First-principles data

With r2SCAN, we obtain for tetragonal intermetallic CrFe3Rh12 (P4/mmm) a magnetic moment per atom of 0.7 μB/atom.
Calculations on monoclinic KPaVO5 (potassium protactinium vanadium oxide) (C2/c) with r2SCAN yield a magnetic moment per atom of 0.1 μB/atom.
Calculations on tetragonal intermetallic Ti5IrZn2 (I4/mmm) with r2SCAN yield a magnetic moment per atom of 0.0 μB/atom.
With r2SCAN, we obtain for tetragonal intermetallic UPtGa5 (P4/mmm) a magnetic moment per atom of 0.0 μB/atom.
With r2SCAN, we obtain for orthorhombic La3Co4P4 (lanthanum cobalt phosphide) (Immm) a magnetic moment per atom of 0.0 μB/atom.
Calculations on monoclinic Np1 O8 Po1 V2 (Cm) with r2SCAN+U yield a magnetic moment per atom of 0.4 μB/atom.
With r2SCAN, we obtain for cubic Ba2ScNpO6 (barium scandium neptunium oxide) (Fm-3m) a magnetic moment per atom of 0.0 μB/atom.
Calculations on orthorhombic intermetallic Fe7Pd6 (Pbam) with r2SCAN yield a magnetic moment per atom of 1.7 μB/atom.
With r2SCAN, we obtain for orthorhombic LiCeGe2 (lithium cerium germanide) (Pnma) a magnetic moment per atom of 0.3 μB/atom.
With r2SCAN+U+rVV10, we obtain for monoclinic MnPdBr6 (manganese palladium bromide) (C2/m) a magnetic moment per atom of 0.0 μB/atom.
With r2SCAN, we obtain for trigonal intermetallic Ti2Ta4W3 (P-3m1) a magnetic moment per atom of 0.0 μB/atom.
Calculations on monoclinic MnPd4Sb (manganese palladium antimonide) (C2/m) with r2SCAN yield a magnetic moment per atom of 0.7 μB/atom.
Calculations on monoclinic CuTcF7 (copper technetium fluoride) (C2/c) with r2SCAN+U yield a magnetic moment per atom of 0.0 μB/atom.
Calculations on orthorhombic intermetallic Fe3Ni2Rh3 (Immm) with r2SCAN yield a magnetic moment per atom of 1.8 μB/atom.
With r2SCAN, we obtain for monoclinic Na3Y2MnSe6 (sodium yttrium manganese selenide) (C2/m) a magnetic moment per atom of 0.3 μB/atom.
Calculations on Ba2NpSe4 (Pbam) with r2SCAN+rVV10 yield a magnetic moment per atom of 0.4 μB/atom.
Calculations on cubic Cs2InCrCl6 (cesium indium chromium chloride) (Fm-3m) with r2SCAN+U+rVV10 yield a magnetic moment per atom of 0.0 μB/atom.
With r2SCAN, we obtain for rhombohedral Eu2Pd3Si (europium palladium silicide) (R-3m) a magnetic moment per atom of 2.4 μB/atom.
With r2SCAN+rVV10, we obtain for monoclinic Tl2InPaTe4 (thallium indium protactinium telluride) (P2/m) a magnetic moment per atom of 0.0 μB/atom.
Calculations on trigonal intermetallic SrCaGa2Al2 (P-3m1) with r2SCAN yield a magnetic moment per atom of 0.0 μB/atom.
Calculations on rhombohedral Gd2MgCoO6 (gadolinium magnesium cobalt oxide) (R-3) with r2SCAN+U yield a magnetic moment per atom of 0.0 μB/atom.
With r2SCAN, we obtain for BaPtRhO6 (P312) a magnetic moment per atom of 0.0 μB/atom.
Calculations on Y2CoCuC (P4/mmm) with r2SCAN yield a magnetic moment per atom of 0.0 μB/atom.
With r2SCAN+U+rVV10, we obtain for trigonal KAlVCl6 (potassium aluminum vanadium chloride) (P-31c) a magnetic moment per atom of 0.0 μB/atom.
Calculations on orthorhombic intermetallic La2Ag2Al3 (Cmcm) with r2SCAN yield a magnetic moment per atom of 0.1 μB/atom.
With r2SCAN, we obtain for RbBaZnF6 (Imma) a magnetic moment per atom of 0.0 μB/atom.
Calculations on orthorhombic Sc2RhPuO8 (scandium rhodium plutonium oxide) (Cmmm) with r2SCAN yield a magnetic moment per atom of 0.0 μB/atom.
Calculations on tetragonal GdNpO4 (gadolinium neptunium oxide) (P4/mmm) with r2SCAN yield a magnetic moment per atom of 1.5 μB/atom.
Calculations on monoclinic Fe1 Ni1 O8 P2 (P21/m) with r2SCAN+U yield a magnetic moment per atom of 0.0 μB/atom.
With r2SCAN, we obtain for orthorhombic intermetallic Ti5Co6Al (Immm) a magnetic moment per atom of 0.4 μB/atom.
With r2SCAN+rVV10, we obtain for triclinic KPu2Br8 (potassium plutonium bromide) (P-1) a magnetic moment per atom of 0.8 μB/atom.
With r2SCAN+U, we obtain for monoclinic calcium copper selenite (CaCu(SeO3)2) (C2/c) a magnetic moment per atom of 0.0 μB/atom.